Simulation summary

Calculations on the reaction GeH4(g) + Cl* → H* + GeH3Cl(g) (exchange with a surface group; the two bonds swap partners) at a surface Si atom on Cl-covered Si(001)-2×1, strained by +1.5% in its plane (2.44 nm² cell) with RPBE//r2SCAN+rVV10 (remark: not checked against measurements) yield an activation energy from the adsorbed state of 2.04 eV, an apparent barrier referenced to separated reactants of 2.13 eV, an activation energy of the reverse reaction starting from the adsorbed products of 1.20 eV and an energetic span δE, max(E_j − E_i) with state j after state i, desorption included of 2.13 eV.
Calculations on the reaction O-H* + Mo(C6H6)2 → O-Mo(C6H6)(C6H6·H)* at a full inhibitor layer of acetic acid (bound by AcOH + OH* → C2H3O2* + H2O; 3.4 per nm²), less one molecule per cell, on a-SiO2 with an OH site density of 4.1 sites/nm² (1.45 nm² cell) with optB88-vdW//r2SCAN+rVV10 (remark: not checked against measurements; an unconfirmed saddle; one patch of a glass that a learned potential made; the slab has a lower form) yield an activation barrier from the adsorbed state of 1.59 eV.